{"formula": "C15 HfZn2", "sg": "Fd-3m, cubic", "xc": "r2SCAN meta-GGA", "wavenumber shift per unit pressure of the highest-lying mode [cm-1/GPa]": 4.1, "−∂ln ν/∂ln V for the topmost phonon mode": 1.79, "γ_min for phonon modes with ω ≥ 50 cm-1": 1.7, "bulk modulus B [GPa]": 122}
{"formula": "rhombohedral perovskite CsGeBr3", "case": "p-type conduction", "xc": "r2SCAN + spin-orbit coupling", "Seebeck coefficient (1e+18 cm⁻³ doping, 600 K) [μV K⁻¹]": 337, "Seebeck coefficient (1e+19 cm⁻³ doping, 600 K) [μV K⁻¹]": 158, "Seebeck coefficient (1e+20 cm⁻³ doping, 600 K) [μV K⁻¹]": 56}
{"formula": "MgAl2Te4", "sg": "I-42m, tetragonal", "xc": "r2SCAN and r2SCAN+rVV10", "remark": "signs depend on the cell's orientation", "electro-optical coefficient r63 [pm/V]": 1.88, "electro-optical coefficient r41 [pm/V]": 1.66}
{"formula": "MnHfBr6", "sg": "P-31c, trigonal", "xc": "r2SCAN+U+rVV10", "avg. on-site spring constant k of Mn [N/m]": 74, "avg. on-site spring constant k of Hf [N/m]": 192, "avg. on-site spring constant k of Br [N/m]": 76}
{"formula": "pre-perovskite PbTiO3", "sg": "I4/m", "xc": "r2SCAN meta-GGA", "√⟨u²⟩ per Cartesian component for Pb at 0 K [Å]": 0.036, "√⟨u²⟩ per Cartesian component for Ti at 0 K [Å]": 0.039, "√⟨u²⟩ per Cartesian component for O at 0 K [Å]": 0.060}
{"formula": "Y2ScN3", "sg": "P-3m1, trigonal", "case": "conduction electrons", "xc": "HSE06 + spin-orbit coupling", "Seebeck coefficient (1e+18 cm⁻³ doping, 600 K) [μV K⁻¹]": -536, "Seebeck coefficient (1e+19 cm⁻³ doping, 600 K) [μV K⁻¹]": -340, "Seebeck coefficient (1e+20 cm⁻³ doping, 600 K) [μV K⁻¹]": -158, "Seebeck coefficient (1e+21 cm⁻³ doping, 600 K) [μV K⁻¹]": -45}
{"formula": "MgMn5O8", "sg": "I-4m2, tetragonal", "case": "calculated at 300 K", "xc": "r2SCAN+U", "single-grain lattice thermal conductivity κ_l (a axis, 100 nm grain) [W/(m K)]": 9.6, "lattice thermal conductivity along the b axis within a single 100 nm grain [W/(m K)]": 9.6, "lattice thermal conductivity along the c axis within a single 100 nm grain [W/(m K)]": 4.6}
{"formula": "ScInO3", "sg": "Pnma", "case": "electrons", "xc": "r2SCAN + spin-orbit coupling", "Seebeck coefficient (1e+18 cm⁻³ doping, 300 K) [μV K⁻¹]": -388, "Seebeck coefficient (1e+19 cm⁻³ doping, 300 K) [μV K⁻¹]": -199, "Seebeck coefficient (1e+20 cm⁻³ doping, 300 K) [μV K⁻¹]": -62}
{"formula": "DyIr3B2", "sg": "P6/mmm, hexagonal", "case": "conduction electrons", "xc": "HSE06 hybrid DFT", "Seebeck coefficient (1e+18 cm⁻³ doping, 600 K) [μV K⁻¹]": -12, "Seebeck coefficient (1e+19 cm⁻³ doping, 600 K) [μV K⁻¹]": -12, "Seebeck coefficient (1e+20 cm⁻³ doping, 600 K) [μV K⁻¹]": -12, "Seebeck coefficient (1e+21 cm⁻³ doping, 600 K) [μV K⁻¹]": -12}
{"formula": "Ga4SnS7", "sg": "Pc, monoclinic", "xc": "r2SCAN meta-GGA", "√⟨u²⟩ per Cartesian component for Ga at 0 K [Å]": 0.045, "√⟨u²⟩ per Cartesian component for Sn at 0 K [Å]": 0.048, "√⟨u²⟩ per Cartesian component for S at 0 K [Å]": 0.055}
{"formula": "CaLaCrVO6", "sg": "Pc, monoclinic", "xc": "r2SCAN+U and HSE06", "band center of the strongest IR absorption [cm^-1]": 351, "highest infrared intensity among the vibrational modes [km/mol]": 1997, "total intensity of the IR-active modes [km/mol]": 13576, "highest polar LO phonon frequency [cm^-1]": 769}
{"formula": "MgInAlS4", "sg": "I-4, tetragonal", "xc": "r2SCAN meta-GGA", "largest squared electromechanical coupling factor for thickness-shear vibration [%]": 3.9, "maximum effective transverse piezoelectric coefficient e_31,f [C/m²]": 0.29, "maximum harvesting FOM (e_31,f)²/(ε_0ε_r) [GPa]": 1.2}
{"formula": "hexagonal CaAl2O4", "xc": "r2SCAN meta-GGA", "powder SHG coefficient [pm/V]": 0.16, "largest nonlinear optical coefficient d with fundamental and second harmonic polarised in the same direction [pm/V]": 0.37, "Miller's delta [pm/V]": 0.028}
{"formula": "Sm4O4Se3", "sg": "Amm2, orthorhombic", "xc": "r2SCAN + spin-orbit coupling", "undoped Seebeck coefficient at 900 K [μV K⁻¹]": -328}
{"formula": "BaH2", "sg": "P6_3/mmc, hexagonal", "case": "conduction electrons", "xc": "r2SCAN + spin-orbit coupling", "Seebeck coefficient (1e+18 cm⁻³ doping, 900 K) [μV K⁻¹]": -657, "Seebeck coefficient (1e+19 cm⁻³ doping, 900 K) [μV K⁻¹]": -459, "Seebeck coefficient (1e+20 cm⁻³ doping, 900 K) [μV K⁻¹]": -265, "Seebeck coefficient (1e+21 cm⁻³ doping, 900 K) [μV K⁻¹]": -103}
{"formula": "wurtzite InSb", "sg": "P63mc", "case": "electrons", "xc": "HSE06 + spin-orbit coupling", "Seebeck coefficient (1e+18 cm⁻³ doping, 900 K) [μV K⁻¹]": -130, "Seebeck coefficient (1e+19 cm⁻³ doping, 900 K) [μV K⁻¹]": -124}